rock-salt LiCl(001) surface, film thickness 10.3 Å / HSE06 / ionisation energy 8.07 eV